At the r²SCAN level, the (100) facet of filled skutterudite CaOs4Sb12 (Im-3, No. 204) shows an E_surf of 0.8 J/m².
At the r²SCAN level, tetragonal AlCuS4Zn2 (I-42m, No. 121) (temperature: 300, carriers: electrons, doping: 19) shows an n-type power factor anisotropy at 300 K (AMSET, best-axis peak over worst-axis value at the same doping) of 1.0, a peak n-type ZT at 300 K with an assumed lattice thermal conductivity of 0.14, a CBM deformation potential E_def of 6.8 eV and an electronic contribution to the dielectric constant as entered in AMSET of 5.7.
According to r²SCAN, the (-111) facet of triclinic BiFeLi4O12Te2 (P1, No. 1) (remark: perhaps lowered by a distortion) has an E_surf of 1.0 J/m².
According to r²SCAN, the (101) facet of tetragonal CuGaSe4Si (I-4, No. 82) (remark: may be polar) has an E_surf of 0.5 J/m².
At the r²SCAN+rVV10 level, trigonal Cd5STe4 (P3m1, No. 156) shows an E_form of -0.5 eV per atom.
According to r²SCAN, monoclinic BiO2Rb (C2/c, No. 15) (remark: without LO-TO splitting) has an ω_max(Γ) of 553 1/cm.
At the harmonic phonons in HSE06 (as a correction to r²SCAN's) level, Mg6SiO8 (Fm-3m) shows a mean phonon wavenumber at the HSE06 level of 437 1/cm, a HSE06 zero-point energy of 81.2 meV/atom, a lowest phonon frequency at zone-boundary wavevectors that double the primitive cell (HSE06, imaginary taken as negative) of 152.4 1/cm and a maximum phonon frequency (HSE06) of 810 1/cm.
According to r²SCAN, cubic Cu3DyMn4O12 (Im-3, No. 204) has a crystal density of 6.72 g/cm^3, an energy relative to the most stable decomposition products of 3 meV/atom and a DOS at the Fermi level of 0.20 per eV per atom.